formula & symmetry & case & theory & result \\
\hline
InGa6Sb7 & P1 & - & DFT (LDA) & computed highest occupied to lowest unoccupied eigenvalue gap 0.000 eV \\
CuCo$_2$As$_2$O$_8$ & No. 2 & point defect Sb$_\text{As}$, sublattice concentration 1/8 & r2SCAN+rVV10 & net spin magnetization integrated over the cell 28 μ_B; largest on-site spin moment 2.645 μ_B \\
SrCaAg2 & - & (110) film, about 11 Å thick, with Ba for the outermost Ca & DFT-r2SCAN & density of electronic states g(E) within roughly 0.2 eV on either side of the Fermi level 0.855 states/eV per atom \\
(0001) Mg$_3$YSc$_3$ surface & No. 176 & 13.1 Å slab & DFT-HSE06 & electron work function 3.8 eV \\
Cu$_2$SiTe$_3$ & No. 9 & point defect Sb$_\text{Te}$ (site 3 of 3), sublattice concentration 1/18 & DFT-PBEsol & substitutional energy 0.8 eV \\
Mg$_2$TaPd$_9$ & No. 123 & - & r2SCAN+D3(BJ)-ATM & density of electronic states g(E) within roughly 0.4 eV on either side of the Fermi level 0.658 states/eV per atom \\
VPd$_{12}$ & No. 204 & - & WC & density of electronic states g(E) within roughly 0.4 eV on either side of the Fermi level 1.278 states/eV per atom \\
Sr6ZrO8 & Fm-3m & - & DFT-HSE06 & computed energy gap 5.3 eV \\
(0 0 1) V$_4$CuTe$_8$ surface & No. 216 & 16.1 Å slab & DFT-r2SCAN & density of electronic states g(E) within roughly 0.2 eV on either side of the Fermi level 0.428 states/eV per atom; spin polarization near the Fermi level 13.98 %; largest on-site spin moment 1.970 μ_B \\
MnS$_2$O$_6$F$_2$ (manganese(II) fluorosulfate) & No. 147 & - & HSE06+D3(BJ) & computed energy gap 6.2 eV \\
(1 1 0) RbAuSeS$_2$ surface & No. 15 & 10.9 Å slab & DFT-r2SCAN & IP 5.4 eV \\
elpasolite K$_2$LiAlH$_6$ & - & - & DFT-r2SCAN & B$_0$ 33 GPa \\